Calculated properties

monoclinic ZrWO4 (Pc) / DFT-r2SCAN / mean interatomic distance between zirconium and its 7 nearest neighbouring atoms: 2.154 angstrom / mean interatomic distance between tungsten and its 7 nearest neighbouring atoms: 2.076 angstrom
monoclinic Zr2NiS4 (Cm) / DFT-HSE06 / mean interatomic distance between zirconium and its 7 nearest neighbouring atoms: 2.620 angstrom